r²SCAN+rVV10 run on Br4ClI3Pb4 (No. 8) (remark: doubtful) finished: hole mass (harmonic mean over directions) = 1.680 m_e
r²SCAN+D4 run on LiN3 (R-3m) finished: volume = 10.7 Å³/atom
r2SCAN run on MgO2Sr (No. 152) finished: energy of formation = -2.85 eV/atom
LDA run on AgCs2F5 (No. 123) finished: energy of formation = -2.26 eV/atom
PBEsol run on AgBaBr6CaNa (No. 146) finished: elastic constant C44 = 7.23 GPa, highest zone-centre vibration of the computed cell = 186.4 cm⁻¹, Poisson's ratio (Hill average) = 0.381, longitudinal speed of sound in a polycrystal = 2.740 km/s, transverse speed of sound in a polycrystal = 1.203 km/s, elastic Debye temperature = 127.9 K
r2SCAN run on diamond (carbon), +3% biaxial (110) strain at constant perpendicular cell length finished: calculated smallest direct gap = 5.130 eV; vs expt.: unstrained C (diamond, Fd-3m): smallest direct gap = 7.3 eV (Γ25'v to Γ15c)
vdW-DF2 run on ZrWS3Te (P3m1) finished: density of states within about 0.2 eV of the Fermi level = 0.482 states/eV per atom, shear modulus (Hill average) = 14.05 GPa, Young's modulus (Hill average) = 36.43 GPa, elastic constant C11 = 85.44 GPa, elastic constant C12 = 23.32 GPa, elastic constant C13 = 11.87 GPa
r2SCAN run on lead dioxide (No. 58), at 4.5 GPa finished: lattice constant a = 4.879 Å, lattice constant b = 4.938 Å, lattice constant c = 3.390 Å, density = 9.724 g/cm³, mean distance to the nearest neighbour = 2.137 Å; vs expt.: PbO2 (P42/mnm) at ambient pressure: density = 9640 kg/m³ (298 K)